Simulation summary

compound, symmetry, case, theory, result
TaPt4Se7Te3, "P3m1, #156", "point defect Br_Se (site 5 of 7), 1 in 21", DFT-PBEsol, electronic density of states near the Fermi level (within about 0.4 eV) 0.405 states/eV per atom
MgTa2Se4, Pnnm, -, DFT-r2SCAN, E_form -1.03 eV per atom